Calculated properties

Task: estimate the HSE06 + SOC result for the In0.5Ga0.5P/GaAs interface, strained to GaAs (001).
Answer: conduction-band offset (GaAs minus In0.5Ga0.5P) -0.175 eV, valence-band offset (In0.5Ga0.5P minus GaAs) -0.460 eV, calculated band gap of In0.5Ga0.5P 1.94 eV and calculated band gap of GaAs 1.30 eV
Experimentally, the interface of Ga0.5In0.5P with GaAs has a valence band offset of 0.262 eV (GaAs's edge is the higher, film, lattice-matched, from band gap difference of 483 meV minus measured conduction band offset, infrared intersubband absorption). Experimentally, the interface of GaAs with Ga0.5In0.5P has a conduction band offset of 0.1 eV (Ga0.5In0.5P's edge is the higher, film, random alloy, type I, approximate, high-pressure photoluminescence).

Task: estimate the HSE06 + SOC result for the In0.875Ga0.125As/Al0.625Ga0.375Sb interface, strained to InP0.6875Sb0.3125 (001).
Answer: conduction-band offset (Al0.625Ga0.375Sb minus In0.875Ga0.125As) 1.37 eV, valence-band offset (In0.875Ga0.125As minus Al0.625Ga0.375Sb) -0.345 eV, calculated band gap of In0.875Ga0.125As 0.256 eV and calculated band gap of Al0.625Ga0.375Sb 1.28 eV

Q: What does HSE06 + SOC give for the Si0.59375Ge0.40625/Si0.4375Ge0.5625 interface, strained to Si0.5Ge0.5 (001)?
A: The conduction-band offset (Si0.4375Ge0.5625 minus Si0.59375Ge0.40625) is 0.164 eV, the valence-band offset (Si0.59375Ge0.40625 minus Si0.4375Ge0.5625) is -0.122 eV, the calculated band gap of Si0.59375Ge0.40625 is 0.924 eV and the calculated band gap of Si0.4375Ge0.5625 is 0.966 eV.

Task: estimate the HSE06 + SOC result for the CdTe/Zn0.1875Cd0.8125Te interface, strained to Cd0.5625Mg0.4375Te (001).
Answer: conduction-band offset (Zn0.1875Cd0.8125Te minus CdTe) 0.0525 eV, valence-band offset (CdTe minus Zn0.1875Cd0.8125Te) -0.00495 eV, calculated band gap of CdTe 1.26 eV and calculated band gap of Zn0.1875Cd0.8125Te 1.31 eV

Q: What does a dielectric-dependent hybrid + SOC give for β-Al0.75Ga1.25O3/β-Ga2O3 on β-Al0.75Ga1.25O3(001)?
A: The conduction-band offset (β-Ga2O3 minus β-Al0.75Ga1.25O3) is -0.687 eV, the calculated band gap of β-Al0.75Ga1.25O3 is 5.94 eV and the calculated band gap of β-Ga2O3 is 5.21 eV.

Q: What does HSE06 + SOC give for the GaAs/In0.8125Ga0.1875P interface, strained to In0.8125Ga0.1875P (001)?
A: The conduction-band offset (In0.8125Ga0.1875P minus GaAs) is 0.0810 eV, the valence-band offset (GaAs minus In0.8125Ga0.1875P) is 0.534 eV, the calculated band gap of GaAs is 0.912 eV and the calculated band gap of In0.8125Ga0.1875P is 1.53 eV.

Q: What does a dielectric-dependent hybrid + SOC give for the Ba0.5Pb0.5Zr0.5Hf0.5O3/SrHfO3 interface, strained to PbHfO3 (001) (remark: this method failed a lab check: barrier for electrons)?
A: The conduction-band offset (SrHfO3 minus Ba0.5Pb0.5Zr0.5Hf0.5O3) is 1.24 eV.

Q: What does HSE06 + SOC give for the GaSb/In0.5625Al0.4375As0.3125Sb0.6875 interface, strained to GaSb (001)?
A: The conduction-band offset (In0.5625Al0.4375As0.3125Sb0.6875 minus GaSb) is -0.0462 eV, the valence-band offset (GaSb minus In0.5625Al0.4375As0.3125Sb0.6875) is 0.240 eV, the calculated band gap of GaSb is 0.589 eV and the calculated band gap of In0.5625Al0.4375As0.3125Sb0.6875 is 0.783 eV.

Task: estimate the HSE06 + SOC result for GaSb/In0.3125Al0.6875As0.0625Sb0.9375 on In0.3125Al0.6875As0.0625Sb0.9375(001).
Answer: conduction-band offset (In0.3125Al0.6875As0.0625Sb0.9375 minus GaSb) 0.624 eV, valence-band offset (GaSb minus In0.3125Al0.6875As0.0625Sb0.9375) 0.396 eV, calculated band gap of GaSb 0.270 eV and calculated band gap of In0.3125Al0.6875As0.0625Sb0.9375 1.29 eV

Q: What does HSE06 + SOC give for the GaAs/In0.625Al0.0625Ga0.3125As0.625P0.375 interface, strained to GaAs (001)?
A: The conduction-band offset (In0.625Al0.0625Ga0.3125As0.625P0.375 minus GaAs) is -0.232 eV, the valence-band offset (GaAs minus In0.625Al0.0625Ga0.3125As0.625P0.375) is 0.0184 eV, the calculated band gap of GaAs is 1.30 eV and the calculated band gap of In0.625Al0.0625Ga0.3125As0.625P0.375 is 1.09 eV.

Task: estimate the a dielectric-dependent hybrid + SOC result for the β-Al0.5Ga1.5O3/β-Al1.5In0.5O3 interface, strained to β-Ga2O3 (010).
Answer: conduction-band offset (β-Al1.5In0.5O3 minus β-Al0.5Ga1.5O3) 0.335 eV, calculated band gap of β-Al0.5Ga1.5O3 5.44 eV and calculated band gap of β-Al1.5In0.5O3 6.08 eV

Q: What does HSE06 + SOC give for GaAs/In0.125Al0.375Ga0.5As0.4375P0.5625 on GaAs(001)?
A: The conduction-band offset (In0.125Al0.375Ga0.5As0.4375P0.5625 minus GaAs) is 0.195 eV, the valence-band offset (GaAs minus In0.125Al0.375Ga0.5As0.4375P0.5625) is 0.418 eV, the calculated band gap of GaAs is 1.30 eV and the calculated band gap of In0.125Al0.375Ga0.5As0.4375P0.5625 is 1.92 eV.

Task: estimate the HSE06 + SOC result for the InP0.875Sb0.125/Zn0.4375Mg0.5625Se interface, strained to InP (110) (remark: this method failed a lab check: barrier for electrons).
Answer: conduction-band offset (Zn0.4375Mg0.5625Se minus InP0.875Sb0.125) 0.531 eV

Q: What does a dielectric-dependent hybrid + SOC give for the β-Al1.25In0.5Ga0.25O3/β-Al0.5Ga1.5O3 interface, strained to β-Ga2O3 (−201)?
A: The conduction-band offset (β-Al0.5Ga1.5O3 minus β-Al1.25In0.5Ga0.25O3) is -0.289 eV, the calculated band gap of β-Al1.25In0.5Ga0.25O3 is 5.59 eV and the calculated band gap of β-Al0.5Ga1.5O3 is 5.41 eV.

Task: estimate the HSE06 + SOC result for the In0.75Al0.25As0.3125P0.125Sb0.5625/Hg0.3125Cd0.4375Mg0.25Te interface, strained to MgSe0.1875Te0.8125 (110) (remark: this method failed a lab check: barrier for electrons).
Answer: conduction-band offset (Hg0.3125Cd0.4375Mg0.25Te minus In0.75Al0.25As0.3125P0.125Sb0.5625) 0.495 eV

Task: estimate the HSE06 + SOC result for the GaN/In0.25Ga0.75N interface, strained to In0.25Ga0.75N (0001).
Answer: conduction-band offset (In0.25Ga0.75N minus GaN) -0.497 eV, calculated band gap of GaN 2.83 eV and calculated band gap of In0.25Ga0.75N 2.26 eV

Task: estimate the HSE06 + SOC result for InAs/In0.75Al0.25As0.875P0.125 on InAs(001).
Answer: conduction-band offset (In0.75Al0.25As0.875P0.125 minus InAs) 0.378 eV, valence-band offset (InAs minus In0.75Al0.25As0.875P0.125) 0.0775 eV, calculated band gap of InAs 0.300 eV and calculated band gap of In0.75Al0.25As0.875P0.125 0.755 eV

Task: estimate the HSE06 + SOC result for the Al0.9375Ga0.0625As0.1875Sb0.8125/InAs interface, strained to InAs0.875Sb0.125 (001).
Answer: conduction-band offset (InAs minus Al0.9375Ga0.0625As0.1875Sb0.8125) -1.27 eV, valence-band offset (Al0.9375Ga0.0625As0.1875Sb0.8125 minus InAs) 0.110 eV, calculated band gap of Al0.9375Ga0.0625As0.1875Sb0.8125 1.38 eV and calculated band gap of InAs 0.215 eV

Q: What does HSE06 + SOC give for the GaN/Al0.1875Ga0.8125N interface, strained to GaN (0001)?
A: The conduction-band offset (Al0.1875Ga0.8125N minus GaN) is 0.202 eV, the calculated band gap of GaN is 3.22 eV and the calculated band gap of Al0.1875Ga0.8125N is 3.57 eV.

Q: What does HSE06 + SOC give for the Ge0.875Sn0.125/Si0.71875Ge0.1875Sn0.09375 interface, strained to Si0.71875Ge0.1875Sn0.09375 (001)?
A: The conduction-band offset (Si0.71875Ge0.1875Sn0.09375 minus Ge0.875Sn0.125) is -0.244 eV and the valence-band offset (Ge0.875Sn0.125 minus Si0.71875Ge0.1875Sn0.09375) is 0.733 eV.

Task: estimate the HSE06 + SOC result for the In0.1875Ga0.8125Sb/In0.25Al0.0625Ga0.6875Sb interface, strained to InAs0.875Sb0.125 (001).
Answer: conduction-band offset (In0.25Al0.0625Ga0.6875Sb minus In0.1875Ga0.8125Sb) 0.0592 eV, valence-band offset (In0.1875Ga0.8125Sb minus In0.25Al0.0625Ga0.6875Sb) 0.00341 eV, calculated band gap of In0.1875Ga0.8125Sb 0.404 eV and calculated band gap of In0.25Al0.0625Ga0.6875Sb 0.467 eV

Task: estimate the HSE06 + SOC result for the Al0.125Ga0.875As0.8125P0.1875/GaAs interface, strained to GaAs (001).
Answer: conduction-band offset (GaAs minus Al0.125Ga0.875As0.8125P0.1875) -0.161 eV, valence-band offset (Al0.125Ga0.875As0.8125P0.1875 minus GaAs) -0.131 eV, calculated band gap of Al0.125Ga0.875As0.8125P0.1875 1.60 eV and calculated band gap of GaAs 1.30 eV

Q: What does HSE06 + SOC give for Al0.6875Ga0.3125As/Ge on AlAs0.75P0.25(110) (remark: this method failed a lab check: barrier for electrons)?
A: The conduction-band offset (Ge minus Al0.6875Ga0.3125As) is -0.158 eV.

Q: What does HSE06 + SOC give for AlAs0.1875Sb0.8125/AlSb on GaSb(001)?
A: The conduction-band offset (AlSb minus AlAs0.1875Sb0.8125) is 0.113 eV, the valence-band offset (AlAs0.1875Sb0.8125 minus AlSb) is -0.0978 eV, the calculated band gap of AlAs0.1875Sb0.8125 is 1.44 eV and the calculated band gap of AlSb is 1.46 eV.